rutile-type ZrO2 (P42/mnm) by DFT (r2SCAN) → crystal density 5.30 g/cm3, energy relative to competing phases 62 meV per atom, cohesion energy 7.45 eV atom⁻¹; vs expt.: ZrO2 (phase not stated): density 6.1 g/cm³ (ceramic, approximate value), cohesive energy 7.573 eV per atom (heats of formation)
MoTa3S8 (Pm, No. 6) by r²SCAN+rVV10 → E_form -1.11 eV atom⁻¹
Mg2ScO5B (1 1 1) (Pbam, No. 55) by DFT (r2SCAN) (remark: about 0.4 eV less on a face of like energy) → depth of the conduction band minimum below the vacuum level in semilocal DFT 1.86 eV, semilocal ionization energy 6.06 eV
Mo6LaLiSe6S2 (P1, No. 1) by DD-RSH-CAM with spin-orbit coupling → computed DD-RSH-CAM direct–fundamental gap difference Eg,dir − Eg 0.22 eV
Ga2IrNiLa (1 0 3) (P4/nmm, No. 129) by DFT (r2SCAN) → non-dissociative CH4 adsorption energy with the r2SCAN functional -0.21 eV
ZrHfCa2O6 (P21/c, No. 14) by DFT (r2SCAN) → static relative permittivity 33.1
platinum(IV) sulfide (R-3m, No. 166) by HSE06+D3 → computed minimum vertical gap between the valence and conduction bands 1.91 eV, computed band gap in the presence of spin-orbit coupling 1.49 eV, crystal density 7.69 g/cm3, energy relative to competing phases 29 meV per atom; vs expt.: PtS2 (P-3m1): band gap 0.95 eV; PtS2 (hexagonal, P-3m1): density 7.66 g/cm³ (powder)
Mn6LiSi6 (P6/mmm, No. 191) by DFT (r2SCAN) → largest atomic magnetic moment 2.34 Bohr magnetons, μ0M 0.93 T, abs((N_↑ − N_↓)/(N_↑ + N_↓)) at EF 30 %, lowest energy among non-FM spin configurations, referenced to FM 31 meV per magnetic atom
Y2PbO2 (I4/mmm, No. 139) by DFT (r2SCAN) → compression modulus 66 GPa
behierite (tantalum borate) by hybrid DFT (HSE06) → computed minimum vertical gap between the valence and conduction bands 5.30 eV, computed band gap in the presence of spin-orbit coupling 5.26 eV, crystal density 8.04 g/cm3, energy relative to competing phases -56 meV per atom; vs expt.: density 7.86 g/cm³ (behierite)
FeCr2S4 (C2/m) by DFT (r2SCAN) → E_form -0.90 eV atom⁻¹; vs expt.: FeCr2S4 (daubreelite, Fd-3m): formation enthalpy -566.8 kJ/mol (298.15 K)
ordered Ta0.75Nb0.25As (Pmm2, No. 25) by DFT (r2SCAN) → compression modulus 184 GPa